N-covered Mo(211) at a coverage of 1.0 N atoms/nm², starting from the clean surface, lateral cell area of 0.97 nm² by r²SCAN+rVV10 (remark: r2SCAN+rVV10's magnetism here may be an artefact) → mean Bader charge before the modification (surface Mo bonded to 1 N of the added atoms) -0.09 e, mean Bader charge after the modification (surface Mo bonded to 1 N of the added atoms) 0.38 e, mean length of the intact back bonds to Mo before the modification (surface Mo bonded to 1 N of the added atoms) 2.669 Å, mean length of the intact back bonds to Mo after the modification (surface Mo bonded to 1 N of the added atoms) 2.733 Å
α-cristobalite SiO₂(101), reconstructed and bearing NH₂, with 4.9 HF nm⁻² adsorbed, lateral cell area of 1.63 nm² by r²SCAN+rVV10 (remark: the surface is metastable, as it has a lower form) → mean Bader charge before the modification (lifted surface N bonded to 1 H of the added atoms) -1.60 e, mean Bader charge after the modification (lifted surface N bonded to 1 H of the added atoms) -1.11 e
initially bare InP(110), after adsorbing 4.1 O per nm², 1.47 nm² cell by r²SCAN+rVV10 (remark: a rebuilt layer, which a real surface needn't reach) → mean Bader charge before the modification (lifted surface In bonded to 1 O of the added atoms) 0.87 e, mean Bader charge after the modification (lifted surface In bonded to 1 O of the added atoms) 0.78 e
β-Si3N4(0001) with 6.0 OH and 6.0 NH per nm², after adsorbing 5.3 HCl per nm², 1.50 nm² cell by r²SCAN+rVV10 (remark: a rebuilt layer, which a real surface needn't reach; the starting surface has a lower form) → mean Bader charge before the modification (lifted surface N bonded to 3 H of the added atoms) -2.01 e, mean Bader charge after the modification (lifted surface N bonded to 3 H of the added atoms) -1.13 e
(0001) surface of GaN with an F : top-Ga ratio of 3 : 4, loaded with 7.6 HF/nm², lateral cell area of 1.05 nm² by r²SCAN+rVV10 (remark: a rebuilt layer, which a real surface needn't reach; the polar slab has an unscreened field) → mean Bader charge before the modification (surface F bonded to 1 H of the added atoms) -0.75 e, mean Bader charge after the modification (surface F bonded to 1 H of the added atoms) -0.77 e
Si(111), with one F on each top Si atom, after adsorbing 10.4 F per nm², 1.15 nm² cell by r²SCAN+rVV10 (remark: a rebuilt layer, which a real surface needn't reach) → mean Bader charge before the modification (lifted surface Si bonded to 1 F of the added atoms) 0.88 e
HF/hydroxylated m-ZrO₂(001), θ(HF) = 7.5 nm⁻², bridging OH before adsorption 7.5 nm⁻², lateral cell area of 1.07 nm² by r²SCAN+rVV10 (remark: a rebuilt layer, which a real surface needn't reach) → mean Bader charge before the modification (surface Zr bonded to 1 F of the added atoms) 2.67 e, mean Bader charge after the modification (surface Zr bonded to 1 F of the added atoms) 2.73 e, mean length of the intact back bonds to O before the modification (surface Zr bonded to 1 F of the added atoms) 2.157 Å, mean length of the intact back bonds to O after the modification (surface Zr bonded to 1 F of the added atoms) 2.186 Å
initially bare α-Al2O3(0001), after replacing 5.1 O per nm² by 2 Br each, 1.37 nm² cell by r²SCAN+rVV10 (remark: a rebuilt layer, which a real surface needn't reach) → mean Bader charge before the modification (lifted surface Al bonded to 4 Br of the added atoms) 2.60 e, mean Bader charge after the modification (lifted surface Al bonded to 4 Br of the added atoms) 2.37 e
Ge(100)-(2×1) passivated with one H per dimer atom (two per dimer) at an adsorbed HF coverage of 0.8 per nm², lateral cell area of 1.28 nm² by r²SCAN+rVV10 (remark: a rebuilt layer, which a real surface needn't reach) → mean Bader charge before the modification (surface Ge bonded to 1 F of the added atoms) 0.31 e, mean Bader charge after the modification (surface Ge bonded to 1 F of the added atoms) 0.66 e, mean length of the intact back bonds to Ge before the modification (surface Ge bonded to 1 F of the added atoms) 2.464 Å, mean length of the intact back bonds to Ge after the modification (surface Ge bonded to 1 F of the added atoms) 2.470 Å
HCl-modified α-MoO₃(010) (10.8 molecules/nm² adsorbed on the bare surface), lateral cell area of 1.29 nm² by r²SCAN+rVV10 (remark: a rebuilt layer, which a real surface needn't reach; the slab may be too thin) → mean Bader charge before the modification (lifted surface O bonded to 2 H of the added atoms) -0.79 e, mean Bader charge after the modification (lifted surface O bonded to 2 H of the added atoms) -1.22 e, mean length of the intact back bonds to Mo before the modification (lifted surface O bonded to 2 H of the added atoms) 2.180 Å, mean length of the intact back bonds to Mo after the modification (lifted surface O bonded to 2 H of the added atoms) 2.093 Å
amorphous Si2N2O with 1.7 NH2, 3.4 OH and 3.4 NH per nm², after replacing 3.4 OH per nm² by Br, 1.18 nm² cell by r²SCAN+rVV10 (remark: one patch of a glass that a learned potential made; the starting surface has a lower form) → mean Bader charge before the modification (surface Si bonded to 1 Br of the added atoms) 3.27 e, mean Bader charge after the modification (surface Si bonded to 1 Br of the added atoms) 3.15 e, mean length of the intact back bonds to N, O before the modification (surface Si bonded to 1 Br of the added atoms) 1.709 Å, mean length of the intact back bonds to N, O after the modification (surface Si bonded to 1 Br of the added atoms) 1.698 Å
MgO(111) fluorinated to 13.1 bridging F per nm², then loaded with 4.4 adsorbed HF per nm², lateral cell area of 0.92 nm² by r²SCAN+rVV10 (remark: a rebuilt layer, which a real surface needn't reach) → mean Bader charge before the modification (lifted surface Mg bonded to 1 F of the added atoms) 1.76 e, mean Bader charge after the modification (lifted surface Mg bonded to 1 F of the added atoms) 1.79 e, mean length of the intact back bonds to F, O before the modification (lifted surface Mg bonded to 1 F of the added atoms) 1.998 Å, mean length of the intact back bonds to F, O after the modification (lifted surface Mg bonded to 1 F of the added atoms) 1.998 Å